Simulation summary

Formula  Space group  System  Functional  Lowest phonon frequency ω_min across Γ (acoustic modes excluded) and the cell-doubling q-points in vdW-inclusive r2SCAN [cm⁻¹]
orthorhombic NaAuS  No. 63  element: Na  r2SCAN+rVV10  24